the product complex of the gas-phase ligand exchange AlH(C2H5)2 + AlH3 → AlH2(C2H5) + AlH2(C2H5), singlet
functional: ωB97X-D3(BJ)
Al–C distance (bond broken in the reaction): 3.89 Å
Mayer bond order (MBO) of the Al–C bond cleaved during the reaction: 0.00
Al–H distance (bond broken in the reaction): 3.57 Å
Mayer bond order (MBO) of the Al–H bond cleaved during the reaction: 0.00
aluminum–hydrogen distance for the bond that the reaction forms: 1.58 Å
Al-H Mayer bond order (bond formed by the reaction): 0.96